Computed values

adsorbate-free W (110) facet, C atom (bonded to H, 2 C and Mo; C-C 1.45 to 1.48 Å, C-Mo 2.27 Å) of intact adsorbed Mo(C6H6)2, adsorbate coverage of 0.88 per nm²; r2SCAN+rVV10 (remark: partly dissociated, with a bond stretched by over 18%); C–H bond length: 1.09 Å; height above the topmost non-hydrogen atom of the adsorbate-free surface: 2.9 Å